[DFT-LDA] yttrium manganese sulfide Y2MnS4 (I4_1/amd, #141), point defect In(Y), substituted fraction x = 1/8: net μ_spin per cell = 20 Bohr magnetons, largest on-site spin moment = 4.667 Bohr magnetons
[HSE] Au-Cu compound Au3Cu4 (Fmmm, #69): DOS near EF (about ±0.4 eV) = 0.218 states/eV per atom